When tetragonal La₂ZnIn₈ (#123) is calculated with r2SCAN meta-GGA, the E_f is -0.42 eV atom⁻¹.
We ran r2SCAN meta-GGA on tetragonal Cu₂PdSnS₄ (#121) and found that its E_f is -0.33 eV atom⁻¹.
When rhombohedral V₃W₃Ge₂ (#155) is calculated with r2SCAN meta-GGA, the E_f is -0.22 eV atom⁻¹.
When monoclinic Zr₄TiTe₈ (#12) is calculated with r2SCAN+rVV10, the E_f is -1.05 eV atom⁻¹.
We ran r2SCAN+U on trigonal KSrMoF₆ (#163) and found that its E_f is -3.31 eV atom⁻¹.
When PbHgPaBr6 (P-31c) is calculated with r2SCAN+rVV10, the E_f is -1.20 eV atom⁻¹.
When rhombohedral Na₄CuPu₃S₈ (#166) is calculated with r2SCAN meta-GGA, the E_f is -1.58 eV atom⁻¹.
We ran r2SCAN meta-GGA on Sr2AgPuO6 (C2/m) and found that its E_f is -2.48 eV atom⁻¹.
We ran r2SCAN+U on monoclinic CsCr(PO₄)₂ (#12) and found that its E_f is -2.24 eV atom⁻¹.
When Zr2MnIr3 (R-3m) is calculated with r2SCAN meta-GGA, the E_f is -0.80 eV atom⁻¹.
When Co2Sn13 (P-1) is calculated with r2SCAN meta-GGA, the E_f is 0.13 eV atom⁻¹.
When monoclinic GaAsO₃ (#8) is calculated with r2SCAN meta-GGA, the E_f is -1.59 eV atom⁻¹.
When Sr2Ag3Zn4In (P-4m2) is calculated with r2SCAN meta-GGA, the E_f is -0.24 eV atom⁻¹.
We ran r2SCAN meta-GGA on hexagonal Ca₅GaAl₄Si₅ (#187) and found that its E_f is -0.46 eV atom⁻¹.
We ran r2SCAN meta-GGA on PdPtZnAl (F-43m) and found that its E_f is -0.81 eV atom⁻¹.
When tetragonal Zr₂Co₂Ag (#127) is calculated with r2SCAN meta-GGA, the E_f is -0.16 eV atom⁻¹.
When orthorhombic WRh (#51) is calculated with r2SCAN meta-GGA, the E_f is -0.14 eV atom⁻¹.
When CoIrGa2 (P4/mmm) is calculated with r2SCAN meta-GGA, the E_f is -0.30 eV atom⁻¹.
We ran r2SCAN+rVV10 on triclinic C₁₄H₁₆FN₅O₃ (#2) and found that its E_f is -0.19 eV atom⁻¹.
We ran r2SCAN meta-GGA on tetragonal ZrTi₂ZnC (#123) and found that its E_f is -0.53 eV atom⁻¹.
When monoclinic GaPaBr₆ (#12) is calculated with r2SCAN+rVV10, the E_f is -1.32 eV atom⁻¹.
When monoclinic C₂H₅Cl (#14) is calculated with r2SCAN+rVV10, the E_f is -0.27 eV atom⁻¹.
When hexagonal CoV₃S₆ (#182) is calculated with r2SCAN meta-GGA, the E_f is -1.01 eV atom⁻¹.
We ran r2SCAN meta-GGA on trigonal RbNiIO₆ (#149) and found that its E_f is -0.86 eV atom⁻¹.